Computed values

monoclinic PdNb (C2/m), (100) surface plane, 9.1 Å slab
functional: r2SCAN+SOC
D(E) averaged from about 0.2 eV below to about 0.2 eV above E$_F$: 0.940 states/eV per atom

PdNi, (11-20) film, about 8 Å thick, with Pt for the outermost Pd
functional: HSE03
D(E) averaged from about 0.2 eV below to about 0.2 eV above E$_F$: 0.284 states/eV per atom
spin polarisation in the vicinity of the Fermi level: -28.58 %
max. atomic spin moment m$_s$: 1.294 Bohr magnetons

Ba2AgO4 (I4/mmm), (001) surface, 12.9 Å film
functional: LDA
D(E) averaged from about 0.2 eV below to about 0.2 eV above E$_F$: 0.562 states/eV per atom

tr6-CaSi$_2$, (11$\bar{2}$0) surface plane, 7.7 Å slab
functional: mBEEF
D(E) averaged from about 0.2 eV below to about 0.2 eV above E$_F$: 0.287 states/eV per atom

AuZn2Ga, (110) film, about 7 Å thick, with Hf for the outermost Au
functional: PBEsol
D(E) averaged from about 0.2 eV below to about 0.2 eV above E$_F$: 0.525 states/eV per atom

monoclinic RhY$_2$Si$_2$ (C2/m), (010) surface plane, 8.3 Å slab
functional: r2SCAN
D(E) averaged from about 0.2 eV below to about 0.2 eV above E$_F$: 0.658 states/eV per atom

monoclinic Pd$_6$Pt$_2$Nb (C2/m), (001) surface plane, 17.7 Å slab
functional: r2SCAN
D(E) averaged from about 0.2 eV below to about 0.2 eV above E$_F$: 0.830 states/eV per atom

Cr2Rh3Pt4 (C2/m), (001) surface, 22.9 Å film
functional: r2SCAN+rVV10
remark: not the ground state; doubtful
D(E) averaged from about 0.2 eV below to about 0.2 eV above E$_F$: 1.067 states/eV per atom
spin polarisation in the vicinity of the Fermi level: 34.57 %
max. atomic spin moment m$_s$: 3.211 Bohr magnetons

tetragonal Ni$_4$Si (I4/m), (110) surface plane, 11.5 Å slab
functional: r2SCAN
remark: doubtful: the average over energy may be far from the value at the Fermi level itself, and can even change the other way
D(E) averaged from about 0.2 eV below to about 0.2 eV above E$_F$: 1.306 states/eV per atom

tetragonal PtIr (P4/nmm), (100) surface plane, 8.2 Å slab
functional: PBEsol
D(E) averaged from about 0.2 eV below to about 0.2 eV above E$_F$: 1.492 states/eV per atom

tetragonal Cu$_4$Ag$_3$ (I4/mmm), (100) surface plane, 7.1 Å slab
functional: LDA
D(E) averaged from about 0.2 eV below to about 0.2 eV above E$_F$: 0.332 states/eV per atom

orthorhombic Mn$_3$Si (Pmmn), (001) surface plane, 4.2 Å slab
functional: PBEsol
remark: doubtful: the cells may differ in a second way, such as a distortion that only some of them made, so their differences needn't come from the stated change
D(E) averaged from about 0.2 eV below to about 0.2 eV above E$_F$: 1.113 states/eV per atom
spin polarisation in the vicinity of the Fermi level: -21.54 %
max. atomic spin moment m$_s$: 2.712 Bohr magnetons

ScPtAg (P4/nmm), (100) surface, 8.7 Å film
functional: r2SCAN+SOC
remark: doubtful
D(E) averaged from about 0.2 eV below to about 0.2 eV above E$_F$: 0.488 states/eV per atom

rhombohedral Au$_2$Co$_3$Ta$_2$ (R$\bar{3}$m), (0001) surface plane, 19.9 Å slab
functional: HISS
remark: doubtful: the cells may be in different spin or electronic states, so their differences needn't come from the stated change
D(E) averaged from about 0.2 eV below to about 0.2 eV above E$_F$: 0.394 states/eV per atom

Sc2NiAs (Amm2), (010) surface, 9.1 Å film
functional: HSE06
D(E) averaged from about 0.2 eV below to about 0.2 eV above E$_F$: 0.405 states/eV per atom

tetragonal MoNbN (P4/nmm), (110) surface plane, 8.7 Å slab
functional: r2SCAN
D(E) averaged from about 0.2 eV below to about 0.2 eV above E$_F$: 0.435 states/eV per atom

tetragonal NiPt$_4$Co$_3$ (I4/mmm), (100) surface plane, 7.5 Å slab
functional: HISS
D(E) averaged from about 0.2 eV below to about 0.2 eV above E$_F$: 0.245 states/eV per atom
spin polarisation in the vicinity of the Fermi level: -34.74 %
max. atomic spin moment m$_s$: 2.727 Bohr magnetons

tetragonal Ga$_2$CoIr (P4/mmm), (110) surface plane, 6.3 Å slab
functional: HSE06
D(E) averaged from about 0.2 eV below to about 0.2 eV above E$_F$: 0.379 states/eV per atom
spin polarisation in the vicinity of the Fermi level: -9.81 %
max. atomic spin moment m$_s$: 1.872 Bohr magnetons

VWFe2, (110) film, about 8 Å thick, with Ru for the outermost Fe
functional: HSE12s
D(E) averaged from about 0.2 eV below to about 0.2 eV above E$_F$: 0.577 states/eV per atom

U2O2Te (I4/mmm), (101) surface, 11.1 Å film
functional: PBEsol
remark: doubtful
D(E) averaged from about 0.2 eV below to about 0.2 eV above E$_F$: 1.935 states/eV per atom
spin polarisation in the vicinity of the Fermi level: 95.92 %

ZrAg2In (Fm-3m), (110) surface, 7.1 Å film
functional: BEEF-vdW
D(E) averaged from about 0.2 eV below to about 0.2 eV above E$_F$: 0.712 states/eV per atom

orthorhombic AgCaGe$_2$ (Pnma), (110) surface plane, 9.2 Å slab
functional: r2SCAN
remark: doubtful
D(E) averaged from about 0.2 eV below to about 0.2 eV above E$_F$: 0.300 states/eV per atom

rhombohedral In$_2$Zn$_2$Mg$_2$Sr (R$\bar{3}$m)
functional: PBEsol
D(E) averaged from about 0.2 eV below to about 0.2 eV above E$_F$: 0.306 states/eV per atom
Voigt–Reuss–Hill shear modulus: 31.86 GPa
aggregate Young's modulus Y (VRH): 77.00 GPa
elastic stiffness constant C$_{11}$: 104.9 GPa
elastic stiffness constant C$_{12}$: 31.95 GPa
elastic stiffness constant C$_{13}$: 16.32 GPa

hexagonal CrMo$_2$WN$_4$ (P$\bar{6}$m2)
functional: r2SCAN
D(E) averaged from about 0.2 eV below to about 0.2 eV above E$_F$: 0.481 states/eV per atom

Pb$_3$Ba, (0001)-oriented slab, ≈14 Å thick, Pb → In substitution at the outermost Pb sites
functional: PBEsol
D(E) averaged from about 0.2 eV below to about 0.2 eV above E$_F$: 0.788 states/eV per atom

hexagonal Sn$_3$Rh$_2$IrSc$_3$ (P$\bar{6}$2m), (10$\bar{1}$0) surface plane, 19.2 Å slab
functional: r2SCAN
D(E) averaged from about 0.2 eV below to about 0.2 eV above E$_F$: 0.660 states/eV per atom

orthorhombic Hf$_5$C$_4$N (Immm), (010) surface plane, 4.6 Å slab
functional: r2SCAN+SOC
D(E) averaged from about 0.2 eV below to about 0.2 eV above E$_F$: 0.235 states/eV per atom

YRu2GeSi, (100) film, about 8 Å thick, with Fe for the outermost Ru
functional: PBEsol
D(E) averaged from about 0.2 eV below to about 0.2 eV above E$_F$: 0.797 states/eV per atom
spin polarisation in the vicinity of the Fermi level: -29.03 %
max. atomic spin moment m$_s$: 2.196 Bohr magnetons

tetragonal Al$_3$Ru$_2$Mg (P4/mmm), (101) surface plane, 11.7 Å slab
functional: HISS
D(E) averaged from about 0.2 eV below to about 0.2 eV above E$_F$: 0.246 states/eV per atom

hexagonal Bi$_2$SnZr$_6$ (P$\bar{6}$2m), (10$\bar{1}$0) surface plane, 13.3 Å slab
functional: SOGGA
D(E) averaged from about 0.2 eV below to about 0.2 eV above E$_F$: 0.974 states/eV per atom

tetragonal BiSr$_2$F$_2$ (I4/mmm), (101) surface plane, 11.6 Å slab
functional: SOGGA
remark: doubtful
D(E) averaged from about 0.2 eV below to about 0.2 eV above E$_F$: 0.118 states/eV per atom

cubic CrNaF$_6$ (Fm$\bar{3}$m)
functional: PBEsol
D(E) averaged from about 0.2 eV below to about 0.2 eV above E$_F$: 0.977 states/eV per atom
spin polarisation in the vicinity of the Fermi level: 100 %
Voigt–Reuss–Hill shear modulus: 8.11 GPa
aggregate Young's modulus Y (VRH): 21.59 GPa
elastic stiffness constant C$_{11}$: 51.87 GPa
elastic stiffness constant C$_{12}$: 6.12 GPa